Computed values

Compound; Case; Functional; Remark; F 1s binding energy (referenced to the vacuum level of the adsorbate-free surface, calibrated to one measured line) [eV]
amorphous HfO2 with 6.7 F per nm²; F atom (bonded to Hf of the surface) of reacted HF (split into F (on Hf) and H (on O)), coverage 0.84 per nm²; HSE06 ΔSCF on r2SCAN+rVV10 geometries; "its lab check passed, but had no case like this; one small patch, and a learned potential made the glass; the surface is metastable, as it has a lower form; other products may be lower"; 689.34